Calculated properties

cubic Ho3N4Y (space group Pm-3m) / PBEsol / volume per atom 14 A^3/atom